First-principles data

PdAu<sub>3</sub>In<sub>3</sub>Sn<sub>3</sub> [P3m1], (11-20) face, film 4.4 angstroms in thickness by DFT-PBEsol -> work function 4.27 eV
Ta<sub>2</sub>Ir<sub>2</sub>AlSb [I-42d], (110) face, film 10.7 angstroms in thickness by hybrid DFT (HSE06) (remark: doubtful: it includes the strain energy of another functional's geometry) -> surface formation energy 2.47 J m-2
Hf<sub>2</sub>Zr<sub>5</sub>NbN<sub>8</sub> [P2/m], neutral Zr-on-Hf antisite defect, periodic cell with 32 atoms by DFT (r2SCAN) -> mean density of states in a window of roughly ±0.4 eV centred on E<sub>F</sub> 0.309 states/eV per atom
Zn<sub>2</sub>SbPI<sub>2</sub> [Pm] by MACE-MPA-0+D3(BJ) (machine-learned potential) -> energy of mixing ΔE<sub>mix</sub> (reference states: ZnSbI and ZnPI, both in space group Cmcm) 12.51 meV atom⁻¹
CoNi<sub>3</sub>Cu<sub>2</sub>, slab cut parallel to the (0001) plane, t ≈ 12 Å, outermost Ni atoms replaced with Pt by hybrid DFT (HSE06) -> computed band gap 0.00 eV
AgInSe<sub>2</sub> [R-3m], (11-20) face, film 9.9 angstroms in thickness by DFT (LDA) -> mean density of states in a window of roughly ±0.2 eV centred on E<sub>F</sub> 0.233 states/eV per atom
AlB<sub>2</sub>P<sub>2</sub>As [C2], Sb replacing P (next to 2 Al and 2 B), 1 out of 12 by DFT-PBEsol -> substitutional energy 1.49 eV
HgTe [F-43m], Sb replacing Hg, 1 out of 16 by PET-OMat-S (machine-learned potential) -> substitutional energy 0.82 eV
La2Cu4AlSn3 [C222] by optB88-vdW -> mean density of states in a window of roughly ±0.4 eV centred on E<sub>F</sub> 0.406 states/eV per atom
SrPbTi2O6 [C2/m], neutral Ti-on-Sr antisite, 40-atom cell, from the pure elements by DFT (r2SCAN) -> defect formation energy 1.75 eV
CsCl-type CoSi [Pm-3m], In replacing Co, 12.5% In-doped by DFT-PBEsol -> mean density of states in a window of roughly ±0.4 eV centred on E<sub>F</sub> 0.765 states/eV per atom, spin polarisation in the vicinity of the Fermi level -5.43 %, max. atomic spin moment m<sub>s</sub> 0.082 Bohr magnetons
YMnSiN, slab cut parallel to the (100) plane, ca. 7 Å thick, in the ordered crystal's own setting, outermost Mn sites occupied by Fe by DFT-PBEsol -> magnetic moment per atom 0.33 μB/atom